Calculated properties

AlCpI2 adsorbed on Al/Co-terminated CoAl(110) / rev-vdW-DF2 (remark: a bond is so stretched that an adsorbate may be little more than its pieces; close to its periodic image, so may depend on the cell's size) / shortest interfacial Al–Co bond, adsorbate Al to surface Co: 2.30 Å / shortest aluminum-aluminum bond from adsorbate to surface: 2.58 Å / shortest interfacial C–Co bond, adsorbate C to surface Co: 2.07 Å / shortest interfacial C–Al bond, adsorbate C to surface Al: 2.35 Å / shortest interfacial I–Co bond, adsorbate I to surface Co: 2.59 Å / shortest interfacial I–Al bond, adsorbate I to surface Al: 3.05 Å